Within DFT-HSE06, La$_6$P$_2$Te$_3$Se [C2/m] is found to have a calculated energy gap including spin-orbit interaction of 0.00 eV.
Within DFT-r2SCAN, HfNiSb [F-43m] is found to have a calculated energy gap including spin-orbit interaction of 0.00 eV.